With r²SCAN, we obtain for Y2Ag4Ga3Si (#38) a mean Ga–neighbor distance (5 nearest neighbors) of 2.559 angstrom.